First-principles data

gas-phase dissociative ionization e⁻ + RuCpMe(CO) → RuCp(CO) + CH3⁺ + 2 e⁻; r2SCAN-D4//ωB97X-D3(BJ) (remark: not checked against measurements); thermochemical reaction threshold ΔE(0 K): 12.55 eV
gas-phase dissociative electron attachment e⁻ + InMe2(NH3) → InMe(NH3) + CH3⁻; CCSD(T)//ωB97X-D3(BJ) (remark: not checked against measurements); thermochemical reaction threshold ΔE(0 K): 1.18 eV
the gas-phase dissociative ionization e⁻ + BMe2(NMe3) → BMe(NMe3)⁺ + CH3 + 2 e⁻; PBE0-D3(BJ)//ωB97X-D3(BJ) (remark: not checked against measurements); thermochemical reaction threshold ΔE(0 K): 8.89 eV
gas-phase dissociative ionization e⁻ + GaCl2(OiPr) → GaCl(OiPr) + Cl⁺ + 2 e⁻; PBE0-D3(BJ)//ωB97X-D3(BJ) (remark: not checked against measurements); thermochemical reaction threshold ΔE(0 K): 17.11 eV
the gas-phase ion-pair formation e⁻ + GeH3(SiH3) → GeH2(SiH3)⁺ + H⁻ + e⁻; PBE0-D3(BJ)//ωB97X-D3(BJ) (remark: not checked against measurements); thermochemical reaction threshold ΔE(0 K): 10.28 eV
gas-phase dissociative ionization e⁻ + NHiPr → iPr + NH⁺ + 2 e⁻, parent molecule: isopropylaminyl radical; PBE0-D3(BJ)//ωB97X-D3(BJ) (remark: not checked against measurements; a ground state's spin is unsure); thermochemical reaction threshold ΔE(0 K): 16.96 eV
gas-phase dissociative ionization e⁻ + WO(OMe) → WO + OCH3⁺ (rearranged) + 2 e⁻; CCSD(T)//ωB97X-D3(BJ) (remark: not checked against measurements; a ground state's spin is unsure); thermochemical reaction threshold ΔE(0 K): 11.47 eV
gas-phase dissociative ionization e⁻ + WCl5(NEtMe) → WCl4(NEtMe)⁺ + Cl + 2 e⁻; r2SCAN-D4//ωB97X-D3(BJ) (remark: not checked against measurements); thermochemical reaction threshold ΔE(0 K): 9.96 eV
gas-phase dissociative ionization e⁻ + Zr(OiPr)2 → Zr(OiPr)⁺ + OiPr + 2 e⁻; B2GP-PLYP-D3(BJ)//ωB97X-D3(BJ) (remark: not checked against measurements; a ground state's spin is unsure); thermochemical reaction threshold ΔE(0 K): 10.83 eV
gas-phase DEA reaction Mo(SiH3)F5 + e⁻ → Mo(SiH3)F4 + F⁻; B2GP-PLYP-D3(BJ)//ωB97X-D3(BJ) (remark: not checked against measurements); thermochemical reaction threshold ΔE(0 K): 0.15 eV
ionizing electron–HfF(NH3) collision producing HfF + NH3⁺ + 2e in the gas phase; ωB97M-V//ωB97X-D3(BJ) (remark: not checked against measurements); thermochemical reaction threshold ΔE(0 K): 10.97 eV
ionizing electron–Pd(OAc) collision yielding neutral Pd, a rearranged OAc cation and 2 free electrons in the gas phase; CCSD(T)//ωB97X-D3(BJ) (remark: not checked against measurements); thermochemical reaction threshold ΔE(0 K): 10.67 eV
gas-phase EI fragmentation pathway TiOBr + e⁻ → TiO + Br⁺ + 2e⁻; B2GP-PLYP-D3(BJ)//ωB97X-D3(BJ) (remark: not checked against measurements); thermochemical reaction threshold ΔE(0 K): 15.67 eV
gas-phase ion-pair formation e⁻ + SnEt3Cl → SnEt3⁺ + Cl⁻ + e⁻; ωB97M-V//ωB97X-D3(BJ) (remark: not checked against measurements); thermochemical reaction threshold ΔE(0 K): 6.83 eV
gas-phase dissociative electron attachment e⁻ + Ti(NMe2)4 → Ti(NMe2)3 + NMe2⁻; PBE0-D3(BJ)//ωB97X-D3(BJ) (remark: not checked against measurements); thermochemical reaction threshold ΔE(0 K): 2.86 eV
gas-phase ion-pair formation e⁻ + MgCp → Mg⁺ + Cp⁻ + e⁻; PBE0-D3(BJ)//ωB97X-D3(BJ) (remark: not checked against measurements); thermochemical reaction threshold ΔE(0 K): 7.83 eV
dissociative electron attachment to gas-phase Bi(NH2)2 forming NH2⁻ and Bi(NH2); ωB97M-V//ωB97X-D3(BJ) (remark: not checked against measurements); thermochemical reaction threshold ΔE(0 K): 1.31 eV
the gas-phase dissociative electron attachment e⁻ + CHClI → CClI + H⁻; CCSD(T)//ωB97X-D3(BJ) (remark: not checked against measurements); thermochemical reaction threshold ΔE(0 K): 2.99 eV
the gas-phase ion-pair formation e⁻ + HfBr3 → HfBr2⁺ + Br⁻ + e⁻; CCSD(T)//ωB97X-D3(BJ) (remark: not checked against measurements); thermochemical reaction threshold ΔE(0 K): 8.66 eV
H⁻ + HfHCl2⁺ ion-pair channel of gas-phase HfH2Cl2 under electron impact; CCSD(T)//ωB97X-D3(BJ) (remark: not checked against measurements); thermochemical reaction threshold ΔE(0 K): 10.16 eV
gas-phase dissociative ionization e⁻ + MeSH → SMe⁺ + H + 2 e⁻, parent molecule: methanethiol; CCSD(T)//ωB97X-D3(BJ) (remark: not checked against measurements); thermochemical reaction threshold ΔE(0 K): 12.88 eV
VF4⁻ formation by electron attachment to gas-phase VF5 with loss of a neutral fluorine atom; ωB97M-V//ωB97X-D3(BJ) (remark: not checked against measurements; far from the other functionals); thermochemical reaction threshold ΔE(0 K): -0.82 eV
Cl⁻ + RhCl2⁺ ion-pair channel of gas-phase RhCl3 under electron impact; ωB97M-V//ωB97X-D3(BJ) (remark: not checked against measurements; a ground state's spin is unsure); thermochemical reaction threshold ΔE(0 K): 8.69 eV
VI2⁻ formation by electron attachment to gas-phase VI3 with loss of a neutral iodine atom; ωB97M-V//ωB97X-D3(BJ) (remark: not checked against measurements; unsure, as CCSD(T) disagrees); thermochemical reaction threshold ΔE(0 K): -0.29 eV